Calculated properties

rhombohedral Zr₄C₂SO (space group R3̄m) by SevenNet-l3i5 (machine-learned potential) -> lowest q = 0 optical phonon frequency ν_opt (minus sign if imaginary) 66.59 cm⁻¹
rhombohedral ZnIn₂GeO₆ (space group R3) by MACE-MPA-0+D3(BJ) (machine-learned potential) -> lowest q = 0 optical phonon frequency ν_opt (minus sign if imaginary) 107.4 cm⁻¹
monoclinic Sr₂GaP₂O₈F₂ (space group P2₁/c), (001) in-plane biaxial strain of +1.5% by PET-OMAD-S+D3(BJ) (machine-learned potential) -> lowest q = 0 optical phonon frequency ν_opt (minus sign if imaginary) 64.16 cm⁻¹
tetragonal Ti₂MoIr₂CoAl₂ (space group P4̄m2) by PBEsol -> lowest q = 0 optical phonon frequency ν_opt (minus sign if imaginary) 112.6 cm⁻¹